1. Mg3Zn3Se4O2 (space group R32): DFT-PBEsol (remark: doubtful: the cell and its end members may not have kept one structure) energy of mixing from MgZnO2 and MgZnSe2 in the P-6m2 structure 303.6 meV/atom